When Sc3GaN2 (P63/mmc) is calculated with DFT (r2SCAN), the mass density is 4.52 g cm⁻³, the formation energy with respect to competing phases is 39 meV atom⁻¹, the atomisation energy per atom is 5.73 eV atom⁻¹ and the DOS at E_F is 0.32 per eV per atom.
When the (001) facet of Ba3O4P2Se4 (No. 2) is calculated with DFT (r2SCAN), the valence band maximum below the vacuum level is 5.20 eV.